Computed values

lanthanum thorium germanide La$_2$Th$_2$Ge$_3$ in I2$_1$3, (1 0 0) facet by r2SCAN => γ$_{surf}$ 1.07 J m⁻²
LuAgS2 in R-3m, P on S's site by the study of a defect (r2SCAN, against HSE06's band edges, with one trapped carrier's self-interaction removed) => defect formation energy at mid-gap under the most favorable growth conditions 2.95 eV